Computed values

α-Al2O3 (space group R-3c), Mg on Al's site next to Mg on Al's site, in its lowest form at each charge by HSE06 (remark: the spin is unsure; the supercell may bias an open shell's anisotropy; not checked against measurements) → change in defect formation energy at -1.5% volumetric strain under hydrostatic deformation, charge state +1, Fermi level at the VBM 280 meV, change in defect formation energy at +1.5% volumetric strain under hydrostatic deformation, charge state +1, Fermi level at the VBM -283 meV, strain-induced shift in formation energy for the lowest-energy defect orientation, uniaxial stress along [100], -1% strain, q = +1, EF = E_VBM 90 meV, strain-induced shift in formation energy for the lowest-energy defect orientation, uniaxial stress along [100], +1% strain, q = +1, EF = E_VBM -118 meV
4H-SiC (space group P63mc), B–S complex (B_C–S_C), most favourable atomic arrangement for each defect charge by HSE06 (remark: not checked against measurements) → ΔE^f (q = 0, hydrostatic, ΔV/V0 = -1.5%) 328 meV, ΔE^f (q = 0, hydrostatic, ΔV/V0 = +1.5%) -322 meV, E_form(ε_biax = -2%) − E_form(ε_biax = 0), (001) plane, q = 0 808 meV, E_form(ε_biax = +2%) − E_form(ε_biax = 0), (001) plane, q = 0 -820 meV, formation energy at -1% strain under [100] uniaxial stress relative to the unstrained crystal, charge state 0, energetically most favourable orientation 148 meV, formation energy at +1% strain under [100] uniaxial stress relative to the unstrained crystal, charge state 0, energetically most favourable orientation -173 meV
Hf1 O4 Zr1 (space group Pc), Sc–Y complex (Sc_Hf–Y_Zr), ordered alloy, ground-state structure in each charge state by HSE06 (remark: not checked against measurements) → ΔE^f (q = 0, hydrostatic, ΔV/V0 = -1.5%) 220 meV, ΔE^f (q = 0, hydrostatic, ΔV/V0 = +1.5%) -215 meV, E_form(ε_biax = -2%) − E_form(ε_biax = 0), (001) plane, q = 0 266 meV, E_form(ε_biax = +2%) − E_form(ε_biax = 0), (001) plane, q = 0 -274 meV, formation energy relative to the unstrained crystal at -1% strain under [100] uniaxial stress, defect charge 0 -1 meV, formation energy relative to the unstrained crystal at +1% strain under [100] uniaxial stress, defect charge 0 -2 meV
In1 P1, substitutional Nb impurity at the In site, most favourable atomic arrangement for each defect charge by HSE06 → ΔE^f (q = 0, hydrostatic, ΔV/V0 = -1.5%) -23 meV, ΔE^f (q = 0, hydrostatic, ΔV/V0 = +1.5%) 23 meV, change in defect formation energy at -2% biaxial strain in the (001) plane, most favorable orientation, charge state 0 -36 meV, change in defect formation energy at +2% biaxial strain in the (001) plane, most favorable orientation, charge state 0 24 meV, formation energy at -1% strain under [110] uniaxial stress relative to the unstrained crystal, charge state 0, energetically most favourable orientation -8 meV, formation energy at +1% strain under [110] uniaxial stress relative to the unstrained crystal, charge state 0, energetically most favourable orientation 6 meV
rutile SnO2 (space group P42/mnm), Al on Sn's site next to Zn on Sn's site, in its lowest form at each charge by HSE06 (remark: the pair may not be bound; not checked against measurements) → change in defect formation energy at -1.5% volumetric strain under hydrostatic deformation, charge state -3, Fermi level at the VBM -72 meV, change in defect formation energy at +1.5% volumetric strain under hydrostatic deformation, charge state -3, Fermi level at the VBM 52 meV, formation energy at -2% (001) biaxial strain relative to the unstrained crystal, charge state -3, Fermi level at the valence band maximum -43 meV, formation energy at +2% (001) biaxial strain relative to the unstrained crystal, charge state -3, Fermi level at the valence band maximum -57 meV, strain-induced shift in formation energy for the lowest-energy defect orientation, uniaxial stress along [100], -1% strain, q = -3, EF = E_VBM 6 meV, strain-induced shift in formation energy for the lowest-energy defect orientation, uniaxial stress along [100], +1% strain, q = -3, EF = E_VBM 6 meV
Si, Sb–Se complex (Sb_Si–Se_Si), most favourable atomic arrangement for each defect charge by HSE06 → change in defect formation energy at -1.5% volumetric strain under hydrostatic deformation, charge state +1, Fermi level at the VBM 143 meV, change in defect formation energy at +1.5% volumetric strain under hydrostatic deformation, charge state +1, Fermi level at the VBM -142 meV, strain-induced change in formation energy of the defect in charge state +1 with the Fermi level at the valence band maximum, most favourable orientation, (001) biaxial strain of -2% 307 meV, strain-induced change in formation energy of the defect in charge state +1 with the Fermi level at the valence band maximum, most favourable orientation, (001) biaxial strain of +2% -96 meV, strain-induced shift in formation energy for the lowest-energy defect orientation, uniaxial stress along [110], -1% strain, q = +1, EF = E_VBM 90 meV, strain-induced shift in formation energy for the lowest-energy defect orientation, uniaxial stress along [110], +1% strain, q = +1, EF = E_VBM -58 meV
Se1 Zn1, Li–N complex (Li_Zn–N_Se), most favourable atomic arrangement for each defect charge by HSE06 (remark: not checked against measurements) → change in defect formation energy at -1.5% volumetric strain under hydrostatic deformation, charge state -1, Fermi level at the VBM -127 meV, change in defect formation energy at +1.5% volumetric strain under hydrostatic deformation, charge state -1, Fermi level at the VBM 105 meV, strain-induced change in formation energy of the defect in charge state -1 with the Fermi level at the valence band maximum, most favourable orientation, (001) biaxial strain of -2% -217 meV, strain-induced change in formation energy of the defect in charge state -1 with the Fermi level at the valence band maximum, most favourable orientation, (001) biaxial strain of +2% 10 meV, strain-induced shift in formation energy for the lowest-energy defect orientation, uniaxial stress along [110], -1% strain, q = -1, EF = E_VBM -87 meV, strain-induced shift in formation energy for the lowest-energy defect orientation, uniaxial stress along [110], +1% strain, q = -1, EF = E_VBM -5 meV
Al1 N1, B–Sc complex (B_Al–Sc_Al), most favourable atomic arrangement for each defect charge by HSE06 (remark: not checked against measurements) → change in defect formation energy at -1.5% volumetric strain under hydrostatic deformation, charge state +1, Fermi level at the VBM 51 meV, change in defect formation energy at +1.5% volumetric strain under hydrostatic deformation, charge state +1, Fermi level at the VBM -53 meV, formation energy at -2% (001) biaxial strain relative to the unstrained crystal, charge state +1, Fermi level at the valence band maximum 4 meV, formation energy at +2% (001) biaxial strain relative to the unstrained crystal, charge state +1, Fermi level at the valence band maximum -72 meV, strain-induced shift in formation energy for the lowest-energy defect orientation, uniaxial stress along [100], -1% strain, q = +1, EF = E_VBM -71 meV, strain-induced shift in formation energy for the lowest-energy defect orientation, uniaxial stress along [100], +1% strain, q = +1, EF = E_VBM -46 meV
hexagonal GeO2, Al–F complex (Al_Ge–F_O), most favourable atomic arrangement for each defect charge by HSE06 (remark: not checked against measurements) → ΔE^f (q = 0, hydrostatic, ΔV/V0 = -1.5%) 17 meV, ΔE^f (q = 0, hydrostatic, ΔV/V0 = +1.5%) -19 meV, E_form(ε_biax = -2%) − E_form(ε_biax = 0), (001) plane, q = 0 33 meV, E_form(ε_biax = +2%) − E_form(ε_biax = 0), (001) plane, q = 0 -43 meV, formation energy at -1% strain under [100] uniaxial stress relative to the unstrained crystal, charge state 0, energetically most favourable orientation -3 meV, formation energy at +1% strain under [100] uniaxial stress relative to the unstrained crystal, charge state 0, energetically most favourable orientation -19 meV
Ga1 P1, Ga-on-P antisite defect, most favourable atomic arrangement for each defect charge by HSE06 (remark: the spin is unsure; not checked against measurements) → ΔE^f (q = 0, hydrostatic, ΔV/V0 = -1.5%) 74 meV, ΔE^f (q = 0, hydrostatic, ΔV/V0 = +1.5%) -75 meV, change in defect formation energy at -2% biaxial strain in the (001) plane, most favorable orientation, charge state 0 -25 meV, change in defect formation energy at +2% biaxial strain in the (001) plane, most favorable orientation, charge state 0 -176 meV, formation energy at -1% strain under [110] uniaxial stress relative to the unstrained crystal, charge state 0, energetically most favourable orientation 7 meV, formation energy at +1% strain under [110] uniaxial stress relative to the unstrained crystal, charge state 0, energetically most favourable orientation -71 meV
diamond (C), Be–Be complex (Be_C–Be_C), most favourable atomic arrangement for each defect charge by HSE06 → change in defect formation energy at -1.5% volumetric strain under hydrostatic deformation, charge state -2, Fermi level at the VBM 334 meV, change in defect formation energy at +1.5% volumetric strain under hydrostatic deformation, charge state -2, Fermi level at the VBM -335 meV, strain-induced change in formation energy of the defect in charge state -2 with the Fermi level at the valence band maximum, most favourable orientation, (001) biaxial strain of -2% 434 meV, strain-induced change in formation energy of the defect in charge state -2 with the Fermi level at the valence band maximum, most favourable orientation, (001) biaxial strain of +2% -1340 meV, strain-induced shift in formation energy for the lowest-energy defect orientation, uniaxial stress along [110], -1% strain, q = -2, EF = E_VBM -11 meV, strain-induced shift in formation energy for the lowest-energy defect orientation, uniaxial stress along [110], +1% strain, q = -2, EF = E_VBM -404 meV
monoclinic HfO2, Ba–Sr complex (Ba_Hf–Sr_Hf), most favourable atomic arrangement for each defect charge by HSE06 (remark: the pair may not be bound; not checked against measurements) → change in defect formation energy at -1.5% volumetric strain under hydrostatic deformation, charge state -4, Fermi level at the VBM 399 meV, change in defect formation energy at +1.5% volumetric strain under hydrostatic deformation, charge state -4, Fermi level at the VBM -422 meV, formation energy at -2% (001) biaxial strain relative to the unstrained crystal, charge state -4, Fermi level at the valence band maximum 1615 meV, formation energy at +2% (001) biaxial strain relative to the unstrained crystal, charge state -4, Fermi level at the valence band maximum -1412 meV, ΔE^f (q = -4, EF = Ev, σ ∥ [100], ε = -1%) 208 meV, ΔE^f (q = -4, EF = Ev, σ ∥ [100], ε = +1%) -231 meV